{"formula": "rhombohedral YOF", "sg": "R-3m", "case": "Gd dopant on an Y site (Gd_Y)", "xc": "DD-RSH-CAM", "remark": "this charge state isn't settled", "displacement of Gd from the lattice site in charge state +2 [angstrom]": 0.08}